First-principles data

crystal; system; functional; remark; result
hydroxylated m-ZrO2(-111) at a bridging OH coverage of 4.5 nm⁻²; "Zr atom (in C6H17N2OZr; bonded to 2 N and O, and to 2 O of the surface) of the adsorbed product of the step O-Zr(NEtMe)3* + H2O → O-Zr(NEtMe)2(OH)* + HNEtMe (earlier: Zr(NEtMe)4 binds at O-H and loses NEtMe as HNEtMe), coverage 0.75 per nm²"; HSE06 ΔSCF on r2SCAN+rVV10 geometries; "its lab check passed, but had no case like this; the product may have lower forms; less sure for a transition metal in a compound"; Zr 3d5/2 binding energy shift relative to the substrate peak -0.53 eV
OH-terminated amorphous InGaZnO4 (6.9 OH nm⁻²); "Zr atom (in Cl2HOZr; bonded to O and 2 Cl, and to 2 O of the surface) of the adsorbed product of the step O-ZrCl3* + H2O → O-ZrCl2(OH)* + HCl (earlier: ZrCl4 binds at O-H and loses Cl as HCl), coverage 0.86 per nm²"; r2SCAN ΔSCF on r2SCAN+rVV10 geometries; "not checked against measurements; one small patch, and a learned potential made the glass; the surface is metastable, as it has a lower form; the product may have lower forms; less sure for a transition metal in a compound"; "Zr 3d5/2 BE shift from Zr with 4 bonded Cl neighbors in ZrCl4 vapor -3.06 eV; Zr 3d5/2 BE shift, initial-state part (reference: Zr bonded to 4 Cl in gas-phase ZrCl4) -2.12 eV; final-state contribution to the Zr 3d5/2 core-level shift relative to Zr bonded to 4 Cl in gas-phase ZrCl4 -0.94 eV"
gaseous tetrakis(tert-butoxo)zirconium (Zr(OtBu)4); Zr atom (bonded to 4 O), isolated molecule; HSE06 ΔSCF on r2SCAN+rVV10 geometries; "its lab check passed, but lacked some of these elements; less sure for a transition metal in a compound"; Zr 3d5/2 BE shift from Zr with 4 bonded Cl neighbors in ZrCl4 vapor -2.85 eV
gaseous tetramethoxozirconium (Zr(OMe)4); Zr atom (bonded to 4 O), isolated molecule; HSE06 ΔSCF on r2SCAN+rVV10 geometries; "its lab check passed, but lacked some of these elements; less sure for a transition metal in a compound"; Zr 3d5/2 BE shift from Zr with 4 bonded Cl neighbors in ZrCl4 vapor -2.37 eV